Simulation summary

* non-crystalline Te0.44Se0.32Ge0.24: r2SCAN+rVV10 (remark: a learned potential made the glass; this method failed its lab check; its conductivities tend to be low) Allen-Feldman thermal conductivity (100 K) 0.119 W/(m K), Allen-Feldman thermal conductivity (150 K) 0.124 W/(m K), Allen-Feldman thermal conductivity (200 K) 0.126 W/(m K), Allen-Feldman thermal conductivity (250 K) 0.127 W/(m K), Allen-Feldman thermal conductivity (400 K) 0.128 W/(m K), Allen-Feldman thermal conductivity (500 K) 0.128 W/(m K)
* amorphous C78H22 at 2.332 g/cm³: r2SCAN+rVV10 (remark: a learned potential made the glass; this method failed its lab check; its conductivities tend to be low) Allen-Feldman thermal conductivity (600 K) 2.31 W/(m K)
* amorphous Si22C46H32 (2.333 g/cc): r2SCAN+rVV10 (remark: a learned potential made the glass; this method failed its lab check; its conductivities tend to be low) Allen-Feldman thermal conductivity (600 K) 1.11 W/(m K)
* amorphous Ta54Si18Hf17Al11 oxide: r2SCAN+rVV10 (remark: a learned potential made the glass; this method failed its lab check; its conductivities tend to be low) Allen-Feldman thermal conductivity (100 K) 0.333 W/(m K), Allen-Feldman thermal conductivity (150 K) 0.446 W/(m K), Allen-Feldman thermal conductivity (200 K) 0.529 W/(m K), Allen-Feldman thermal conductivity (250 K) 0.592 W/(m K), Allen-Feldman thermal conductivity (400 K) 0.705 W/(m K), Allen-Feldman thermal conductivity (500 K) 0.744 W/(m K)
* non-crystalline S0.55Ge0.45: r2SCAN+rVV10 (remark: a learned potential made the glass; this method failed its lab check; its conductivities tend to be low) Allen-Feldman thermal conductivity (100 K) 0.202 W/(m K), Allen-Feldman thermal conductivity (150 K) 0.227 W/(m K), Allen-Feldman thermal conductivity (200 K) 0.240 W/(m K), Allen-Feldman thermal conductivity (250 K) 0.247 W/(m K), Allen-Feldman thermal conductivity (400 K) 0.256 W/(m K), Allen-Feldman thermal conductivity (500 K) 0.258 W/(m K)
* non-crystalline Ge0.44Se0.27Te0.18In0.11: r2SCAN+rVV10 (remark: a learned potential made the glass; this method failed its lab check; its conductivities tend to be low) Allen-Feldman thermal conductivity (100 K) 0.175 W/(m K), Allen-Feldman thermal conductivity (150 K) 0.186 W/(m K), Allen-Feldman thermal conductivity (200 K) 0.191 W/(m K), Allen-Feldman thermal conductivity (250 K) 0.193 W/(m K), Allen-Feldman thermal conductivity (400 K) 0.196 W/(m K), Allen-Feldman thermal conductivity (500 K) 0.196 W/(m K)
* non-crystalline Te0.53Ge0.25S0.17Sb0.05: r2SCAN+rVV10 (remark: a learned potential made the glass; this method failed its lab check; its conductivities tend to be low) Allen-Feldman thermal conductivity (600 K) 0.128 W/(m K)
* non-crystalline Ta0.53Si0.21Al0.13Ti0.13O2.2: r2SCAN+rVV10 (remark: a learned potential made the glass; this method failed its lab check; its conductivities tend to be low) Allen-Feldman thermal conductivity (100 K) 0.346 W/(m K), Allen-Feldman thermal conductivity (150 K) 0.471 W/(m K), Allen-Feldman thermal conductivity (200 K) 0.563 W/(m K), Allen-Feldman thermal conductivity (250 K) 0.633 W/(m K), Allen-Feldman thermal conductivity (400 K) 0.759 W/(m K), Allen-Feldman thermal conductivity (500 K) 0.804 W/(m K)
* amorphous C56H44 at 1.587 g/cm³: r2SCAN+rVV10 (remark: a learned potential made the glass; this method failed its lab check; its conductivities tend to be low) Allen-Feldman thermal conductivity (600 K) 1.02 W/(m K)
* amorphous Ge35As17Te48: r2SCAN+rVV10 (remark: a learned potential made the glass; this method failed its lab check; its conductivities tend to be low) Allen-Feldman thermal conductivity (600 K) 0.150 W/(m K)
* non-crystalline Ge0.4S0.37Si0.23: r2SCAN+rVV10 (remark: a learned potential made the glass; this method failed its lab check; its conductivities tend to be low) Allen-Feldman thermal conductivity (100 K) 0.224 W/(m K), Allen-Feldman thermal conductivity (150 K) 0.254 W/(m K), Allen-Feldman thermal conductivity (200 K) 0.268 W/(m K), Allen-Feldman thermal conductivity (250 K) 0.276 W/(m K), Allen-Feldman thermal conductivity (400 K) 0.286 W/(m K), Allen-Feldman thermal conductivity (500 K) 0.288 W/(m K)
* non-crystalline silicon calcium oxynitride (Si0.76Ca0.24O1.324N0.291): r2SCAN+rVV10 (remark: a learned potential made the glass; this method failed its lab check; its conductivities tend to be low) Allen-Feldman thermal conductivity (100 K) 0.441 W/(m K), Allen-Feldman thermal conductivity (150 K) 0.620 W/(m K), Allen-Feldman thermal conductivity (200 K) 0.744 W/(m K), Allen-Feldman thermal conductivity (250 K) 0.834 W/(m K), Allen-Feldman thermal conductivity (400 K) 0.991 W/(m K), Allen-Feldman thermal conductivity (500 K) 1.05 W/(m K)
* non-crystalline La0.62Si0.23Hf0.09Al0.06O1.66: r2SCAN+rVV10 (remark: a learned potential made the glass; this method failed its lab check; its conductivities tend to be low) Allen-Feldman thermal conductivity (600 K) 0.754 W/(m K)
* amorphous Si92B8 oxide: r2SCAN+rVV10 (remark: a learned potential made the glass; the cells have voids; this method failed its lab check; its conductivities tend to be low) Allen-Feldman thermal conductivity (600 K) 1.12 W/(m K)
* non-crystalline Ta0.71Al0.18Ba0.11O2.15: r2SCAN+rVV10 (remark: a learned potential made the glass; this method failed its lab check; its conductivities tend to be low) Allen-Feldman thermal conductivity (100 K) 0.322 W/(m K), Allen-Feldman thermal conductivity (150 K) 0.431 W/(m K), Allen-Feldman thermal conductivity (200 K) 0.511 W/(m K), Allen-Feldman thermal conductivity (250 K) 0.571 W/(m K), Allen-Feldman thermal conductivity (400 K) 0.675 W/(m K), Allen-Feldman thermal conductivity (500 K) 0.709 W/(m K)
* non-crystalline SiBCH (atomic ratio Si:B:C:H = 35:11:46:8, mass density 2.698 g cm⁻³): r2SCAN+rVV10 (remark: a learned potential made the glass; this method failed its lab check; its conductivities tend to be low) Allen-Feldman thermal conductivity (100 K) 0.529 W/(m K), Allen-Feldman thermal conductivity (150 K) 0.854 W/(m K), Allen-Feldman thermal conductivity (200 K) 1.09 W/(m K), Allen-Feldman thermal conductivity (250 K) 1.26 W/(m K), Allen-Feldman thermal conductivity (400 K) 1.53 W/(m K), Allen-Feldman thermal conductivity (500 K) 1.62 W/(m K)
* non-crystalline Si0.7P0.16Mg0.14O1.94: r2SCAN+rVV10 (remark: a learned potential made the glass; this method failed its lab check; its conductivities tend to be low) Allen-Feldman thermal conductivity (600 K) 1.08 W/(m K)
* non-crystalline silicon-carbon-nitrogen (24 at.% Si, 46 at.% C and 30 at.% N, mass density 2.791 g cm⁻³): r2SCAN+rVV10 (remark: a learned potential made the glass; this method failed its lab check; its conductivities tend to be low) Allen-Feldman thermal conductivity (100 K) 0.468 W/(m K), Allen-Feldman thermal conductivity (150 K) 0.797 W/(m K), Allen-Feldman thermal conductivity (200 K) 1.07 W/(m K), Allen-Feldman thermal conductivity (250 K) 1.28 W/(m K), Allen-Feldman thermal conductivity (400 K) 1.68 W/(m K), Allen-Feldman thermal conductivity (500 K) 1.82 W/(m K)
* non-crystalline Al0.38Hf0.36La0.26O1.68: r2SCAN+rVV10 (remark: a learned potential made the glass; this method failed its lab check; its conductivities tend to be low) Allen-Feldman thermal conductivity (100 K) 0.363 W/(m K), Allen-Feldman thermal conductivity (150 K) 0.509 W/(m K), Allen-Feldman thermal conductivity (200 K) 0.619 W/(m K), Allen-Feldman thermal conductivity (250 K) 0.700 W/(m K), Allen-Feldman thermal conductivity (400 K) 0.832 W/(m K), Allen-Feldman thermal conductivity (500 K) 0.874 W/(m K)
* amorphous C38Si38H24 at 1.773 g/cm³: r2SCAN+rVV10 (remark: a learned potential made the glass; this method failed its lab check; its conductivities tend to be low) Allen-Feldman thermal conductivity (600 K) 0.743 W/(m K)
* non-crystalline Al0.82Zr0.13Ta0.05Ox: r2SCAN+rVV10 (remark: a learned potential made the glass; this method failed its lab check; its conductivities tend to be low) Allen-Feldman thermal conductivity (100 K) 0.481 W/(m K), Allen-Feldman thermal conductivity (150 K) 0.762 W/(m K), Allen-Feldman thermal conductivity (200 K) 0.982 W/(m K), Allen-Feldman thermal conductivity (250 K) 1.15 W/(m K), Allen-Feldman thermal conductivity (400 K) 1.42 W/(m K), Allen-Feldman thermal conductivity (500 K) 1.51 W/(m K)
* non-crystalline Se0.44Ge0.35Sb0.21: r2SCAN+rVV10 (remark: a learned potential made the glass; this method failed its lab check; its conductivities tend to be low) Allen-Feldman thermal conductivity (100 K) 0.161 W/(m K), Allen-Feldman thermal conductivity (150 K) 0.170 W/(m K), Allen-Feldman thermal conductivity (200 K) 0.174 W/(m K), Allen-Feldman thermal conductivity (250 K) 0.176 W/(m K), Allen-Feldman thermal conductivity (400 K) 0.178 W/(m K), Allen-Feldman thermal conductivity (500 K) 0.178 W/(m K)
* non-crystalline Te0.38Ge0.34As0.28: r2SCAN+rVV10 (remark: a learned potential made the glass; this method failed its lab check; its conductivities tend to be low) Allen-Feldman thermal conductivity (600 K) 0.157 W/(m K)
* non-crystalline Al0.61Zr0.31Hf0.08O1.7: r2SCAN+rVV10 (remark: a learned potential made the glass; this method failed its lab check; its conductivities tend to be low) Allen-Feldman thermal conductivity (100 K) 0.446 W/(m K), Allen-Feldman thermal conductivity (150 K) 0.682 W/(m K), Allen-Feldman thermal conductivity (200 K) 0.866 W/(m K), Allen-Feldman thermal conductivity (250 K) 1.00 W/(m K), Allen-Feldman thermal conductivity (400 K) 1.23 W/(m K), Allen-Feldman thermal conductivity (500 K) 1.30 W/(m K)